Calculated properties

Tl2AgNaF6 (R3, No. 146), Cl_F (2-fold site), site fraction 1/18 | r2SCAN meta-GGA | substitution energy 1.43 eV
InMnF3 (Ama2), (100) surface, 6.1 Å film | r2SCAN+rVV10 (remark: not the ground state) | ionization potential 5.11 eV
CsHS2O7 (001) (P-1, No. 2), d_slab = 8.6 Å | HISS+SOC | calculated band gap 7.87 eV
TaHfB4 (11-20) (P6/mmm, No. 191), d_slab = 4.7 Å | HSE06 hybrid DFT | work function 4.80 eV